Calculated properties

Si (elemental silicon) [No. 227], slip by 1/6[11-2] on (111), glide-set plane, p-type with a carrier density of 2×10²⁰ cm^-3 | r²SCAN | length of the slip vector, b 2.223 Å
4H-SiC [P63mc], B on C's site next to interstitial F, 4H polytype, charge +1, spin 1/2, on the quasi-cubic site of C, about Cs symmetry, nucleus: C with 4 Si at 1.84 to 1.91 Å, 2.92 Å from the atom with the most spin | HSE06 | smallest-magnitude principal value of the ¹³C hyperfine tensor 14.0 MHz | A(¹³C) principal value (second largest in magnitude) 15.1 MHz | A(¹³C) principal value (largest in magnitude) 47.8 MHz | core spin-polarisation contribution to the ¹³C Fermi contact term -12.0 MHz